DFT results

Ba$_4$Sb$_3$ (I$\bar{4}$3d) was studied in a learned potential, on a structure that the potential relaxed and DFT didn't, where its volume by a learned potential, on a structure that it relaxed and DFT didn't equals 39.78 Å³ per atom, its formation energy by a learned potential, on a structure that it relaxed and DFT didn't equals -1.219 eV per atom and its energy above rivals by a learned potential, on a structure that it relaxed and DFT didn't equals 25 meV per atom. Ni11Fe2O14 (P-1) was studied in r2SCAN+U, where its volume equals 9.5 Å³/atom. Within r²SCAN, the Mg$_3$TaN$_4$ (001) surface (I4/mmm) is found to have a surface energy of 0.86 J/m2. 2H-carborundum was studied in HSE06, where its energy of formation equals -0.27 eV/atom. In experiments on SiC (phase not stated), the formation enthalpy is -66.2 kJ/mol (298 K).